Calculated properties

crystal & case & functional & remark & result \\
\hline
amorphous SiO$_2$ with 4.1 OH/nm² & reaction O-H* + O-TaCl4* → (O)2TaCl3* + HCl (later ligand exchange; following O-H* + TaCl5 → O-TaCl4* + HCl; the grafted Ta is bonded to one O and one OH of the surface), surface cell area 1.45 nm² & ωB97M-V//r2SCAN+rVV10 & not checked against measurements; one patch of a glass that a learned potential made & reaction energy ΔE$_r$ to the isolated products 0.83 eV; overall reaction energy to separated products, best site found 0.66 eV; ΔE$_{rxn}$ (adsorbed products, before desorption) 0.40 eV; product desorption energy 0.43 eV \\
native-oxide model for ruthenium consisting of a disordered RuO$_2$ layer on Ru(0001) with 3.8 OH per square nanometre & reaction MoCl5 → MoCl4* + Cl* at a full inhibitor layer of bis(dimethylamino)dimethylsilane (bound by SiMe2(NMe2)2 + H* → SiC4H12N* + C2H7N; 1.9 per nm²), 1.57 nm² surface unit cell & r2SCAN+rVV10 & not checked against measurements; one patch of a glass that a learned potential made; other bonds change too & reaction energy with the products still adsorbed, referenced to the separated reactants -2.13 eV \\